Calculated properties

Compound, Symmetry, Case, Theory, Remark, Substitution energy [eV]
La₆GeTe₅, "C2/m, No. 12", "selenium-for-tellurium substitution (site 3 of 3), 1 out of 15", r2SCAN, -, -0.60
Sr2TaN3, C2/c, "As substituting for N (site 1 of 4), 1 in 12", r2SCAN, -, 1.61
AgNCO, P21/m, "As substituting for O, 1 in 8", HSE06+D3(BJ), doubtful: it includes the strain energy of another functional's geometry, 2.01
PdNiZn₅, "P4/mmm, No. 123", "iron-for-nickel substitution, 1 out of 4", SevenNet-0 (machine-learned potential), doubtful: it relaxed to a cell whose proportions differ from the given one's by over 8%, 1.09
Ba4Ru3O10, Cmce, "Bi substituting for Ru (site 1 of 2), 1 in 6", r²SCAN+rVV10, doubtful: it includes the strain energy of another functional's geometry, 1.88
UNi₄Zn, "F4̄3m, No. 216", "lithium-for-zinc substitution, 1 out of 4", r2SCAN, -, 0.46
IrMoO₅, "Amm2, No. 38", "aluminum-for-iridium substitution, 1 out of 4", r2SCAN, -, -5.69
Ta2WS5Se, Cm, "N substituting for S (site 3 of 3), 1 in 20", rVV10, -, 1.44
Mg₂SiO₄ (dimagnesium silicate), "Cmc2₁, No. 36", "palladium-for-magnesium substitution (4-fold site), 1 out of 12", vdW-DF-cx, doubtful: it includes the strain energy of another functional's geometry, 5.81
GaS (gallium monosulfide), "R3̄m, No. 166", "iridium-for-sulfur substitution, 1 out of 14", rMS-RPBEl, doubtful: it includes the strain energy of another functional's geometry, 4.49
Cs3As, P63cm, "S substituting for As, 1 in 6", PBEsol, -, -1.46
La₃CSb, "P6₃/mmc, No. 194", "lead-for-antimony substitution, 1 out of 6", r²SCAN+rVV10, -, 0.92
wolframite-type gallium orthotantalate, -, "bismuth-for-tantalum substitution, 1 out of 8", LDA, doubtful: it includes the strain energy of another functional's geometry, 8.64
CuAlSTe, "Cc, No. 9", "arsenic-for-tellurium substitution, 1 out of 10", PBEsol, doubtful, 0.80
GaAl4AsSb4, R3m, "P substituting for Sb (site 3 of 4), 1 in 28", HSE06, -, -0.67
La₂PdAu₃Ge₄, "P4̄m2, No. 115", "indium-for-germanium substitution (site 2 of 3), 1 out of 16", PBEsol, doubtful, 0.08
ScPtGa, "P6̄m2, No. 187", "magnesium-for-scandium substitution, 1 out of 12", PBEsol, doubtful, 1.19
Hf₂S (dihafnium sulfide), "P6₃/mmc, No. 194", "copper-for-hafnium substitution, 1 out of 16", PET-MAD-S 1.6 (machine-learned potential), -, 1.77
Ti2Pd3In, P-3m1, "Au substituting for Pd (next to 1 In, 6 Pd and 7 Ti), 1 in 18", HSE06, -, 0.61
Pt4S4Se3Te, P3m1, "Cr substituting for Pt (next to 6 Se), 1 in 12", r²SCAN+rVV10, -, -0.71
Ta₃W₃Mo, "R3m, No. 160", "vanadium-for-molybdenum substitution, 1 out of 4", MACE-MPA-0 (machine-learned potential), -, 0.28
Sn3Ge5Si4, Cm, "C substituting for Ge (site 5 of 5), 1 in 15", PET-OMAD-S (machine-learned potential), -, 1.78
Zr₂MoB₆, "P6/mmm, No. 191", "scandium-for-zirconium substitution, 1 out of 12", r2SCAN, doubtful: it includes the strain energy of another functional's geometry, -0.26
Ba₃Pt₄Sn₄, "I4̄2m, No. 121", "strontium-for-barium substitution, 1 out of 9", r2SCAN, -, 0.00
Na2SrO2, P-3m1, "La substituting for Sr, 1 in 6", HSE06, doubtful: it includes the strain energy of another functional's geometry, 0.13
Ti₂Ru, "I4/mmm, No. 139", "vanadium-for-titanium substitution, 1 out of 18", r²SCAN-L, doubtful: it includes the strain energy of another functional's geometry, 0.21
Sc₄AgAl₃, "Pmmm, No. 47", "zirconium-for-scandium substitution (next to 8 Al), 1 out of 16", r2SCAN, -, 0.30
magnesium metasilicate ilmenite, -, "manganese-for-silicon substitution, 1 out of 8", HSE06, doubtful: it includes the strain energy of another functional's geometry, 3.35
stannite-type copper zinc tin selenide, -, "yttrium-for-tin substitution, 1 out of 4", PBEsol, -, -2.45
Mg4IrPtAl2, P-6m2, "Ag substituting for Pt, 1 in 4", PET-MAD-S 1.6 (machine-learned potential), -, 2.50
VNi, Pnma, "Ti substituting for V (10-fold site), 1 in 16", PBEsol, -, -0.60
wolframite-type nickel(II) molybdate, "P2/c, No. 13", "rhodium-for-nickel substitution, 1 out of 4", PBEsol, not the ground state, 0.35